Calculated properties

Within DFT (PBE), Cr2TaO6 (P42/mnm) is found to have a formation energy of -2.28 eV/atom.
Within r2SCAN meta-GGA, RbReF6 (R-3m) is found to have a formation energy of -2.64 eV/atom.
Cs2MgSn3Ge (R3m) was studied in r2SCAN meta-GGA, where its formation energy equals -0.24 eV/atom.
Fe3Co3Pd2 (R-3m) was studied in r2SCAN meta-GGA, where its formation energy equals 0.04 eV/atom.
AgAlS2 (Pmc2_1) was studied in HSE06 hybrid DFT, where its formation energy equals -0.89 eV/atom.
Within DFT (PBE), CeRhIn (P-62m) is found to have a formation energy of -0.69 eV/atom.
Within r2SCAN meta-GGA, IrSbSe (Pca2_1) is found to have a formation energy of -0.55 eV/atom.
Within r2SCAN+rVV10, LaPdBi (P6_3mc) is found to have a formation energy of -1.05 eV/atom.
Within DFT (PBE), Cs2Cu2ZrTe4 (P4_2/mcm) (no spin) is found to have a formation energy of -0.77 eV/atom.
Within DFT (PBE), Eu2Mn2S3I2 (P-3m1) is found to have a formation energy of -1.20 eV/atom.
Sn2OI2 (Ibam) was studied in r2SCAN+rVV10, where its formation energy equals -0.83 eV/atom.
NiAu2Zn (P4/mmm) was studied in r2SCAN meta-GGA, where its formation energy equals -0.12 eV/atom.